DFT results

Ag8SbP2 in C2/m was studied in DFT (PBEsol), where its volume equals 18.0 Å³ per atom.
Within r²SCAN+D3(BJ), the (010) face of BaPdO3 in C2/m, no. 12 (d_slab = 8.4 Å) is found to have an ionization potential of 5.16 eV.
ScMn2Al5 in I4/mmm, no. 139 was studied in PET-OMat-S (machine-learned potential), where its volume equals 15.3 Å³ per atom.
Au substituting for Zn (site 4 of 5) in 15R-ZnS in R3m (1 in 15) was studied in r2SCAN meta-GGA, where its substitution energy equals 3.08 eV.
Within DFT (PBEsol), Co4ZnGa3 in R-3m, no. 166 is found to have a lowest optical phonon at the zone centre (negative if imaginary) of 130.2 cm⁻¹.
Within OFR2, Co substituting for Si in Y5Si3 in P63/mcm (1 in 12) (remark: doubtful: it includes the strain energy of another functional's geometry) is found to have a substitution energy of 2.39 eV.
ordered Ca3Si0.5Ge0.5N3 in R3, no. 146 was studied in r2SCAN meta-GGA, where its transverse speed of sound in a polycrystal equals 4.277 km/s and its elastic Debye temperature equals 561.5 K.
Within DFT (PBEsol), the (100) surface of NbNi2Si2 in I4/mmm (7.2 Å film) is found to have a density of states within about 0.2 eV of the Fermi level of 0.807 states/eV per atom.